Calculated properties

GaAlIn2As2Sb2 in Pm, #6, biaxial ε_∥ = +1.5%, (001) plane by GW (G0W0 from r2SCAN) -> theoretical minimum direct band gap 0.477 eV
half-Heusler CoTiSb by AM05 -> theoretical minimum direct band gap 1.828 eV